Computed values

At the r2SCAN+U level, Fe2Mo3O12 (P-1) shows a conduction-band effective mass at 4° from the c axis of 15 mₑ.